Calculated properties

- adsorbed Cl2 on bare Mo(110), coverage 0.89 per nm², reacted: split into 2 × Cl (on Mo), 1 Cl-Cl bond opened: vdW-DF2 shortest bond from adsorbate Cl to surface Mo 2.58 Å
- interstitial N at the Σ3 (112)[1-10] symmetric tilt grain boundary in L12 Al3Sc, 0.61 solute atoms per nm²: PBEsol + Landauer transport (remark: the same calculation in r2SCAN missed its lab check on pure metals' clean boundaries; may not be converged) specific resistance added to the clean boundary's 0.11 fΩ m², specific resistance 1.85 fΩ m², mean electron reflection probability 51.1 %, Landauer conductance per area 0.2760 ×10¹⁵ S/m²